Within r2SCAN, Co$_{2}$NiCaO$_{6}$ (space group Pnma) is found to have a density of 5.40 g/cc, a formation energy ΔE$_{cp}$ relative to the most competing phases of 54 meV/atom and an atomisation energy per atom of 4.97 eV per atom.